- MgZnTe2 (space group P-4m2), +1% biaxial strain in the (001) plane: DFT-HSE06 calculated E$_{gap}$ 2.4 eV
- CsCl-type LuAu, biaxial ε$_{∥}$ = +3%, (001) plane: DFT-PBEsol (remark: without LO-TO splitting) highest optical phonon frequency at Γ 82 cm⁻¹
- hexagonal tungsten monocarbide, biaxial ε$_{∥}$ = +2.25%, (10$\bar{1}$0) plane: CHGNet 0.3.0 (machine-learned potential) strain-induced change in total energy 11.98 meV per atom, mean biaxial stress (tension positive) 7.465 GPa
- TiCu$_{2}$Al (space group P4mm): DFT-r2SCAN min. optical phonon freq. at Γ (imag. as negative) 180.2 cm⁻¹, 300 K lattice-scattering resistivity in the basal plane 22.81 μΩ-cm, ρ$_{c}$ (phonon-limited, 300 K) 18.76 μΩ-cm, λ$_{ep}$ 0.426, electron mean free path at 300 K 6.112 nm